Calculated properties

Calculations on TiWN$_{2}$ (P-3m1) with AM05 yield a DOS within ~0.4 eV of E$_{F}$ of 0.281 states/eV per atom. Calculations on a neutral N interstitial in PdAl2 (Fm-3m) (48-atom cell) with r2SCAN (remark: doubtful) yield a DOS within ~0.4 eV of E$_{F}$ of 0.317 states/eV per atom. Calculations on NiHfSi$_{2}$ (Pmn2$_{1}$) with r2SCAN+rVV10+SOC yield a DOS within ~0.4 eV of E$_{F}$ of 0.280 states/eV per atom. With r2SCAN, we obtain for the point defect $\mathrm{Mn_{Ti}}$ in Al$_{3}$Ti (C2/m) (1 in 6) a DOS within ~0.4 eV of E$_{F}$ of 0.544 states/eV per atom, a spin polarisation near the Fermi level of -0.49 %, a total spin moment m$_{s}$ of the cell of 2.168 μB and a highest spin moment of any atom of 3.355 μB. With PBE, we obtain for Ti$_{4}$HfS$_{3}$Se$_{7}$ (P3m1) a DOS within ~0.4 eV of E$_{F}$ of 0.258 states/eV per atom. With RPBE, we obtain for PdCo$_{3}$GeSi$_{3}$ (R3) (remark: doubtful: the average over energy may be far from the value at the Fermi level itself, and can even change the other way) a DOS within ~0.4 eV of E$_{F}$ of 0.371 states/eV per atom. With LDA, we obtain for the point defect $\mathrm{Vac_{C}}^{0}$ (next to 1 Cr, 3 Ti and 2 V) in CrVTi$_{4}$C$_{4}$ (C2/m) (30-atom cell) a DOS within ~0.4 eV of E$_{F}$ of 0.639 states/eV per atom. Calculations on the point defect $\mathrm{Mo_{Ti}}$ (3-fold site) in α-AlTi$_{3}$C$_{2}$ (16.7% Mo) with WC (remark: doubtful: the average over energy may be far from the value at the Fermi level itself, and can even change the other way) yield a DOS within ~0.4 eV of E$_{F}$ of 0.327 states/eV per atom. Calculations on Ni$_{3}$Co$_{3}$MoTa (Amm2) with PBEsol yield a DOS within ~0.4 eV of E$_{F}$ of 0.788 states/eV per atom. Calculations on the point defect $\mathrm{Ge_{Si}}^{0}$ (site 3 of 4) in Si$_{2}$CGe (R3m) (32-atom cell) with PBE+D3(BJ) yield a DOS within ~0.4 eV of E$_{F}$ of 0.158 states/eV per atom. Calculations on the point defect $\mathrm{V_{As}}^{0}$ in CuPt-ordered Ga$_{2}$AsSb (28-atom cell) with PBE+D3 yield a DOS within ~0.4 eV of E$_{F}$ of 0.234 states/eV per atom. Calculations on the point defect $\mathrm{V_{Mg}}^{0}$ in ScMgB$_{4}$ (Pmmm) (24-atom cell) with PBE yield a DOS within ~0.4 eV of E$_{F}$ of 0.203 states/eV per atom. With PBEsol, we obtain for the point defect $\mathrm{Rh_{Cu}}^{0}$ (next to 8 Al and 6 Cu) in Al$_{6}$Cu$_{5}$Rh (Pmmm) (24-atom cell) a DOS within ~0.4 eV of E$_{F}$ of 0.250 states/eV per atom. With r2SCAN+rVV10, we obtain for FeTa$_{3}$ (Fm-3m) a DOS within ~0.4 eV of E$_{F}$ of 0.862 states/eV per atom, a spin polarisation near the Fermi level of -18.51 % and a highest spin moment of any atom of 2.212 μB. Calculations on Sb substituting for Sn (5-fold site) in LaCu2Sn2 (P4/nmm) (25% Sb) with PBE yield a DOS within ~0.4 eV of E$_{F}$ of 0.312 states/eV per atom. With r2SCAN, we obtain for the point defect $\mathrm{Pb_{Al}}$ in AlNb$_{6}$SiC$_{4}$ (P-6m2) (1 in 4) a DOS within ~0.4 eV of E$_{F}$ of 0.402 states/eV per atom.